- the reaction SiF* → F* + Si* on Mo(110): harmonic transition-state theory on optB88-vdW//rev-vdW-DF2 (remark: the same calculation in rev-vdW-DF2 missed its lab check on barriers) log10 of the forward rate constant in s⁻¹ (200 °C) 2.0, log10 of the forward rate constant in s⁻¹ (300 °C) 3.8, log10 of the forward rate constant in s⁻¹ (400 °C) 5.2, log10 of the backward rate constant in s⁻¹ (300 °C, per site at unit coverages) 5.5
- alpha-Al2O3 in R-3c, Ge on Al's site next to N on O's site, charge 0, atom: Al with 1 N at 1.85 Å and 5 O at 1.87 to 2.00 Å, 1.9 Å from the defect: r²SCAN Bader charge of Al (ground state) 2.51 e, change in the Bader charge of Al (from the perfect crystal) -0.01 e
- SiHCl3 adsorbed on hydroxylated monoclinic ZrO2(-111) with 4.5 × 10¹⁴ bridging OH per cm², coverage 0.75 per nm², reacted: split into SiHCl2 (on O and Zr) and Cl (on Zr), 1 Si-Cl bond opened: RPBE-D3//r2SCAN+rVV10 (remark: not checked against measurements; other products may be lower) reactive adsorption energy from the gas (negative if exothermic) -1.66 eV
- RuSi (ruthenium monosilicide) in Pm-3m, freestanding [100]-oriented nanowire, 0.57 nm in diameter,, 6 atoms per unit cell, composition Ru3Si3: RPBE on rescaled r2SCAN geometries density of states at the Fermi level 0.470 states/(eV atom)
- gas-phase dissociation WF5(NHMe)⁻ → WF5 + NHMe⁻: ωB97M-V//ωB97X-D3(BJ) (remark: not checked against measurements) dissociation energy at 0 K 5.43 eV
- polar orthorhombic (Pca21) HfO2, (011) film at +2% biaxial strain: r2SCAN+rVV10 (remark: not checked against measurements) mean static permittivity (at fixed strain) 23.1, static permittivity normal to the film (at fixed strain) 23.3, mean optical permittivity 4.72, static permittivity along the long axis a (at fixed strain) 20.2, static permittivity along b (at fixed strain) 24.8, static permittivity along the polar axis c (at fixed strain) 24.4
- the gas-phase silylation SiH3Cl + SiH4 → Si2H6 + HCl: transition-state theory with Eckart tunneling on ωB97M-V//ωB97X-D3(BJ) (remark: not checked against measurements) log10 of the reaction probability per collision (100 °C, high-pressure limit) -37.6, log10 of the reaction probability per collision (200 °C, high-pressure limit) -30.3, log10 of the reaction probability per collision (300 °C, high-pressure limit) -25.5, log10 of the reaction probability per collision (400 °C, high-pressure limit) -22.1
- fourth transition state in the aqueous cleavage of the Si-N bond of Si(NHSiH3)(NH2)2-NHSiH3 (a cluster model of silicon nitride) by water (helped by H3PO4), 3 further explicit waters, etchant at 1 mol/L, associative path; at this point: H transfer: B3LYP-D4/C-PCM Si-N distance (bond to the leaving group) 1.803 Å, magnitude of the imaginary frequency 931 cm-1
- gas-phase dissociation SiMe2Ph⁺ → SiMePh⁺ + CH3: ωB97M-V//ωB97X-D3(BJ) (remark: not checked against measurements) dissociation energy at 0 K 4.24 eV
- oxygen interstitial (O_i) in amorphous InGaZnO4, at a site where it rests at charge 0 as a peroxide ion, with O bonded to Ga at 1.88 Å, Zn at 1.98 Å, and O bonded to Zn at 2.02 Å, In at 2.45 Å, Fermi level at the conduction band minimum, against ½O2: r²SCAN (remark: a learned potential made the glass; not checked against measurements, and a related check on crystals missed; a single hole may be bound too weakly; one site in one model; includes a lasting rearrangement of the glass) formation energy (charge -1) -0.06 eV
- COH* on Ru(10-15): rev-vdW-DF2 shortest bond from adsorbate C to surface Ru 2.14 Å, C-O bond length within the adsorbate 1.38 Å, O-H bond length within the adsorbate 0.98 Å
- diamond cubic elemental silicon in Fd-3m, complex formed by a substitutional C atom and a substitutional Zn atom, net magnetization 1 μB (q = -1), 0 μB (q = -2): r²SCAN (remark: such energies were too low in their lab check) vertical emission energy if radiative (electron capture at charge -1) 0.19 eV, vertical photoionization energy (electron release from charge -2) 0.36 eV, vertical emission energy if radiative (hole capture at charge -2) 0.42 eV, vertical photoionization energy (hole release from charge -1) 0.58 eV
- cleavage of nitrogen from surface-bound CH2N, with CH2 and N both staying adsorbed, on Al3Ta(110) terminated by aluminum: r2SCAN+rVV10//rev-vdW-DF2 (remark: not checked against measurements) reaction energy (each species adsorbed separately) -0.06 eV
- dissociation of WCl2Br3 into WClBr3 and Cl in the gas phase: ωB97M-V//ωB97X-D3(BJ) (remark: not checked against measurements) bond dissociation energy at 0 K 2.57 eV
- wurtzite GaN with Sc on 16.7% of the cation sites, (0001) film at +2% biaxial strain, one quasi-random Ga40Sc8N48 cell: r2SCAN+rVV10 density 5.479 g/cm³, effective polar phonon frequency (perpendicular to c) 521 cm-1, effective polar phonon frequency (along c) 473 cm-1
- a-In-Ga-Zn-O (In:Ga:Zn = 5:1:3) containing an O_i defect, at a site where it rests at charge 0 as a peroxide ion, with O bonded to Ga at 1.92 Å, In at 2.46 Å, In at 2.61 Å, and O bonded to Zn at 2.11 Å, In at 2.15 Å: r²SCAN (remark: a learned potential made the glass; not checked against measurements, and a related check on crystals missed; the RPA puts such levels lower in energy; one site in one model) transition level below conduction band (0/-2) 0.67 eV